Ba2I2MgS2 (space group I4/mmm) was studied in N12, where its elastic constant C33 equals 42.07 GPa, its elastic constant C44 equals 15.01 GPa, its Poisson's ratio (Hill average) equals 0.248, its longitudinal speed of sound in a polycrystal equals 3.500 km/s, its transverse speed of sound in a polycrystal equals 2.026 km/s and its elastic Debye temperature equals 212.9 K.
Within DFT-PBEsol, Ag7AlAuGeSb (space group Cm) is found to have a volume of 17.3 Å³ per atom.
Within DFT-r2SCAN, AgW7(100) (space group Cmmm) (7.9 Å thick film) is found to have a density of states within about 0.2 eV of the Fermi level of 0.703 states/eV per atom.
A vanadium-for-Ag substitution in AgAlO2 (space group Pna21) (1 out of 8) was studied in DFT-PBEsol (remark: doubtful: the moment doesn't fit the electron count, so bands are partly filled on this k-mesh), where its net spin moment of the cell equals 2.889 μB and its largest spin moment on one atom equals 2.115 μB.
A (110)-oriented slab of Ir8V (slab thickness ca. 11 Å, Miller indices {100} in the underlying cubic lattice, Rh substitution at the outermost Ir positions) was studied in DFT-HSE06, where its work function equals 4.77 eV.
Ba5Ca (space group Amm2) was studied in DFT-PBEsol, where its density of states within about 0.4 eV of the Fermi level equals 1.607 states/eV per atom.
Within PET-OMAD-S+D3(BJ) (machine-learned potential), BaO8Sr2V2 (space group R3m) (remark: doubtful: the cell and its end members may not have kept one structure) is found to have an energy of mixing from Ba3V2O8 and Sr3V2O8 in the R-3m structure of 18.74 meV/atom.
Within DFT-PBEsol, a Ge-for-In substitution (GeIn) (4-fold site) in In5S8 (space group I-4m2) (1 out of 10) is found to have a substitution energy of 0.41 eV.
A neutral interstitial Cu atom (Cu_i) in ClCrS (space group Pmmn) (24-atom simulation cell) was studied in r2SCAN+rVV10, where its largest shift of a host atom equals 0.085 Å.
CoPTe(100) (space group P21/c) (11.5 Å thick film) was studied in DFT-PBEsol, where its mean distance to the nearest neighbour equals 2.253 Å, its distance between the film's outermost nuclei equals 9.619 Å and its shortest distance between two atoms equals 2.068 Å.
Within optPBE-vdW, the (110) surface of TiMnCoGe (space group F-43m) (4.1 Å film) (remark: doubtful) is found to have a magnetic moment of 0.43 μB per atom.
Within DFT-PBEsol, NiScTi(001) (space group Pnma) (11.0 Å thick film) is found to have a work function of 3.07 eV.
Sc2FeSi2 (space group C2/m) was studied in DFT-r2SCAN, where its formation energy equals -0.71 eV per atom.
Al5NiRh6(010) (space group Cmmm) (12.6 Å thick film) was studied in SevenNet-l3i5 (machine-learned potential), where its surface energy equals 1.76 J/m².
NiRu2Sc3(110) (space group P4/mmm) (4.5 Å thick film) was studied in WC, where its work function equals 3.60 eV.
wurtzite Si0.5Ge0.5 (space group P63mc) was studied in PET-MAD-S 1.6 (machine-learned potential), where its bulk modulus equals 80 GPa.
Within DFT-r2SCAN, a neutral La vacancy (VLa) (8-fold site) in Ga2Ir3La3 (space group P21/m) (32-atom simulation cell, with respect to the elemental phases) is found to have a formation energy of 3.30 eV.
BaF6V2(10-11) (space group P-31m) (14.3 Å thick film) was studied in DFT-HSE06 (remark: not the ground state), where its largest spin moment on one atom equals 2.455 μB.
Within DFT-PBEsol, AlBN2(010) (space group Pc) (11.3 Å thick film) is found to have an electron affinity of 2.15 eV.
Cs4Mg2SnSi (space group Amm2) was studied in PET-OMat-S (machine-learned potential), where its formation energy equals -0.05 eV per atom.
Within optPBE-vdW, a Cd-for-Ag substitution (CdAg) (next to 6 Ag and 6 Co) in Ag3Co5 (space group P1) (1 out of 12) (remark: doubtful: it includes the strain energy of another functional's geometry) is found to have a substitution energy of -0.12 eV.
Within PBEsol+DMFT, NiCu3 (space group P4/mmm) is found to have a largest lasting moment of a d shell in the paramagnet of 0.245 μB and a largest instantaneous moment of a d shell of 0.992 μB.
Within PBE0, neutral C on the Cl site (CCl) (site 1 of 3) in CCl6SeSr6 (space group P4/mmm) (28-atom simulation cell) is found to have a calculated widest gap near the Fermi level of 0.389 eV, a calculated gap between filled and empty levels of 0.000 eV, a net spin moment of the cell of 3 μB and a largest spin moment on one atom of 0.743 μB.
Within HSE12s, C2N5Nb4V3 (space group Imm2) is found to have a largest spin moment on one atom of 1.648 μB.
A Mg-for-Hf substitution (MgHf) in HfO2 (space group Pca21) (1 out of 8) was studied in mBJ, where its net spin moment of the cell equals 2 μB and its largest spin moment on one atom equals 0.755 μB.
Within HISS+SOC, IrAl3 (space group P63/mmc) is found to have a density of states within about 0.4 eV of the Fermi level of 0.159 states/eV per atom.
Within DFT-r2SCAN, Ni2PdSc4Zn(10-10) (space group R-3m) (6.5 Å thick film) is found to have a work function of 3.41 eV.
Within r2SCAN+rVV10, Al2Ge2Sr3(010) (space group Immm) (4.8 Å thick film) is found to have a density of states within about 0.2 eV of the Fermi level of 0.912 states/eV per atom.
Within DFT-PBEsol, a neutral Sn vacancy (VSn) (next to 2 Cu and 6 Ni) in AgCuNiSn (space group R-3m) (32-atom simulation cell, with respect to the elemental phases) is found to have a formation energy of 1.25 eV.
Li substituting for Pd (next to 4 Ag and 8 Pd) in HfPd6Ag (space group P4/mmm) (1 in 24) was studied in DFT-r2SCAN, where its density of states within about 0.4 eV of the Fermi level equals 0.678 states/eV per atom.
A Cd-for-Ga substitution (CdGa) (next to 1 As and 3 P) in AsGa3P2 (space group P63mc) (1 out of 24) was studied in DFT-HSE06, where its calculated widest gap near the Fermi level equals 1.611 eV and its calculated gap between filled and empty levels equals 0.000 eV.
HfO6SiSn2 (space group R3) was studied in rVV10, where its elastic constant C13 equals 16.02 GPa, its elastic constant C33 equals 27.89 GPa, its elastic constant C44 equals 13.26 GPa and its Poisson's ratio (Hill average) equals 0.249.